r2SCAN gives lead on the germanium site in YFeGe (#139) (1 in 10) (remark: doubtful: it relaxed to a cell whose proportions differ from the given one's by over 8%) a substitution energy of 1.4 eV.